First-principles data

compound	space group	functional	result
CsInZrF6	C2	PBEsol	mean electron effective mass 1.35 electron masses
Mo3SnS7Se	P3m1	rVV10	volume 20 Å³ per atom